Computed values

When BaGeP2S6 in P2_1, monoclinic is calculated with r2SCAN+rVV10, the volume is 24.4 Å³ per atom.